Calculated properties

Task: estimate the DFT (LDA) result for Fe₂PtPdNi₂(101) [P4/mmm, tetragonal] (10.2 Å slab) (remark: doubtful: it includes the strain energy of another functional's geometry).
Answer: γ_surf 2.67 J/m^2

Task: estimate the BLYP result for PbCO₂Cl(110) [C2/m, monoclinic] (16.6 Å slab) (remark: doubtful: it includes the strain energy of another functional's geometry).
Answer: γ_surf 0.05 J/m^2

Q: What does DFT (PBEsol) give for Ba₂SrSeO₆(110) [Fm3̄m, cubic] (8.8 Å slab)?
A: The γ_surf is 1.15 J/m^2.

Q: What does vdW-DF3-opt1 give for Cd₄ZnSTe₄(100) [Imm2, orthorhombic] (8.9 Å slab) (remark: doubtful: it includes the strain energy of another functional's geometry)?
A: The γ_surf is 0.36 J/m^2.

Task: estimate the DFT (PBEsol) result for ZrAg₄(001) [Immm, orthorhombic] (14.5 Å slab).
Answer: γ_surf 1.06 J/m^2

Q: What does DFT (r2SCAN) give for the (100) surface of Na2PtS2 [Cmc21] (3.6 Å film)?
A: The γ_surf is 0.71 J/m^2.

Task: estimate the BEEF-vdW result for ZrPd₂Al₅(100) [I4/mmm, tetragonal] (4.1 Å slab) (remark: doubtful: it includes the strain energy of another functional's geometry).
Answer: γ_surf 1.65 J/m^2

Q: What does EAM (force field) give for Mg₃Zr₂(0001) [R3̄m, rhombohedral] (12.9 Å slab)?
A: The γ_surf is 1.79 J/m^2.

Q: What does DFT (PBEsol) give for the (001) surface of RhNi4 [I4/mmm] (8.7 Å film)?
A: The γ_surf is 2.64 J/m^2.

Q: What does hybrid DFT (HSE06) give for Hf₂Nb₃C₂N₃(100) [C2/m, monoclinic] (9.2 Å slab) (remark: doubtful: it includes the strain energy of another functional's geometry)?
A: The γ_surf is 3.78 J/m^2.

Task: estimate the MACE-MPA-0 (machine-learned potential) result for Ni₂AuCu(100) [I4̄m2, tetragonal] (3.7 Å slab).
Answer: γ_surf 1.46 J/m^2

Q: What does DFT (LDA) give for Cu₆Zn₅Ge(001) [P2/m, monoclinic] (19.1 Å slab) (remark: doubtful: it includes the strain energy of another functional's geometry)?
A: The γ_surf is 1.42 J/m^2.

Task: estimate the r2SCAN+SOC result for PdAuBi₆(112̄0) [R3̄, rhombohedral] (3.5 Å slab).
Answer: γ_surf 0.36 J/m^2

Task: estimate the r2SCAN+SOC result for Ru₂AuAl₃(110) [P4/mmm, tetragonal] (8.7 Å slab) (remark: doubtful: it includes the strain energy of another functional's geometry).
Answer: γ_surf 1.85 J/m^2

Q: What does DFT (r2SCAN) give for the (100) surface of BaAu2Ga2 [I4/mmm] (9.1 Å film)?
A: The γ_surf is 0.80 J/m^2.

Task: estimate the hybrid DFT (HSE06) result for the (100) surface of HfNi2Cu [I4/mmm] (7.5 Å film) (remark: doubtful: it includes the strain energy of another functional's geometry).
Answer: γ_surf 2.21 J/m^2

Task: estimate the EAM (force field) result for Zr₈Cu(100) [I4/mmm, tetragonal] (4.7 Å slab).
Answer: γ_surf 1.45 J/m^2

Task: estimate the EAM (force field) result for Pt₂NiCu₃(100) [C2/m, monoclinic] (15.6 Å slab).
Answer: γ_surf 2.53 J/m^2

Task: estimate the hybrid DFT (HSE06) result for PtCu₂(112̄0) [P3̄m1, trigonal] (4.0 Å slab) (remark: doubtful: it includes the strain energy of another functional's geometry).
Answer: γ_surf 1.84 J/m^2

Q: What does rVV10 give for MgZrPd₂(110) [Fm3̄m, cubic] (6.9 Å slab) (remark: doubtful: it includes the strain energy of another functional's geometry)?
A: The γ_surf is 1.46 J/m^2.

Task: estimate the MACE-MPA-0+D3(BJ) (machine-learned potential) result for the (100) surface of Ca5S4Se [C2/m] (11.6 Å film).
Answer: γ_surf 1.52 J/m^2

Q: What does DFT (r2SCAN) give for SrCu₂Si₂(100) [I4/mmm, tetragonal] (4.1 Å slab)?
A: The γ_surf is 1.10 J/m^2.

Q: What does DFT (r2SCAN) give for aluminum oxide(010) [P2₁/c, monoclinic] (12.0 Å slab)?
A: The γ_surf is 1.34 J/m^2.
Experiment gives Al2O3 (phase not stated) a mean surface energy of 0.905 J/m² (face).

Task: estimate the DFT (LDA) result for K₆O₂Se(112̄0) [P3̄1m, trigonal] (10.3 Å slab) (remark: doubtful: it includes the strain energy of another functional's geometry).
Answer: γ_surf 0.37 J/m^2

Q: What does hybrid DFT (HSE06) give for Na₃Ca₂TaO₆(001) [Fddd, orthorhombic] (14.6 Å slab)?
A: The γ_surf is 1.02 J/m^2.

Task: estimate the MACE-MPA-0 (machine-learned potential) result for the (100) surface of La2TaN3O [Immm] (5.9 Å film).
Answer: γ_surf 1.23 J/m^2

Q: What does DFT (PBEsol) give for WSnS₃Se(110) [Imm2, orthorhombic] (10.2 Å slab)?
A: The γ_surf is 0.28 J/m^2.

Q: What does MACE-MPA-0 (machine-learned potential) give for the (10-10) surface of CoPt [P-3m1] (6.9 Å film)?
A: The γ_surf is 1.72 J/m^2.

Q: What does DFT (r2SCAN) give for the (100) surface of Ba2MgS2I2 [I4/mmm] (7.4 Å film)?
A: The γ_surf is 0.49 J/m^2.

Task: estimate the HSE03 result for the (001) surface of ScAu4 [I4/m] (6.0 Å film) (remark: doubtful: it includes the strain energy of another functional's geometry).
Answer: γ_surf 1.36 J/m^2

Task: estimate the BEEF-vdW result for Sc₂NiAs(010) [Amm2, orthorhombic] (5.5 Å slab) (remark: doubtful: it includes the strain energy of another functional's geometry).
Answer: γ_surf 1.61 J/m^2

Task: estimate the hybrid DFT (HSE06) result for the (110) surface of HfZrAg2 [P4mm] (12.1 Å film) (remark: doubtful: it includes the strain energy of another functional's geometry).
Answer: γ_surf 1.68 J/m^2